| Crystal | System | Method | Remark | ¹⁷O quadrupolar coupling constant C_Q [MHz] |
|---|---|---|---|---|
| a-InGaZnO4 (cooling rate 270 K/ps) | O atom (bonded to 2 In, 1 Ga and 1 Zn; to 2 In and 1 Ga without the defect; 2.97 Å from the defect) at interstitial H (charge -1; as H on metal; nearest metals Ga at 1.5 Å, Zn at 2.5 Å, In at 2.6 Å, Zn at 2.9 Å and In at 3.3 Å) | HSE06 on r2SCAN geometries | such values missed their lab check; a learned potential made the glass; usually not the lowest form at this charge | 2.80 |